Simulation summary

1. ZB InP, Cd on the In site (CdIn), charge -1, atom: P with 3 In at 2.53 Å and 1 Cd at 2.55 Å, 2.5 Å from the defect: r2SCAN ΔSCF (remark: such values missed their lab check, which had only other elements; one k-point can split like atoms by about 0.3 eV) P 2p binding energy shift with respect to the pristine bulk -0.50 eV, initial-state contribution to the P 2p core-level shift relative to the perfect crystal -0.52 eV, final-state contribution to the P 2p core-level shift relative to the perfect crystal 0.02 eV
2. zinc-blende GaP in F-43m, Sn on the P site (SnP), charge -1, atom: P with 4 Ga at 2.33 to 2.36 Å, 3.9 Å from the defect: HSE06 ΔSCF on r2SCAN geometries (remark: such values missed their lab check, which had only other elements; one k-point can split like atoms by about 0.3 eV) P 2p binding energy shift with respect to the pristine bulk -0.33 eV
3. zinc-blende SiGe in F-43m, Ga on Si's site next to P on Ge's site, an ordered alloy, charge 0, atom: P with 3 Si at 2.33 Å and 1 Ga at 2.44 Å, part of the defect: HSE06 ΔSCF on r2SCAN geometries (remark: such values missed their lab check, which had only other elements; one k-point can split like atoms by about 0.3 eV) P 2p BE shift referenced to the phosphorus-on-germanium defect with charge +1 -0.69 eV
4. α-quartz GeO2 in P3_121, vacancy–P complex (VO–PGe), charge -1, atom: P with 4 O at 1.48 to 1.59 Å, part of the defect: HSE06 ΔSCF on r2SCAN geometries (remark: such values missed their lab check, which had only other elements) P 2p BE shift referenced to the phosphorus-on-germanium defect with charge +1 -2.21 eV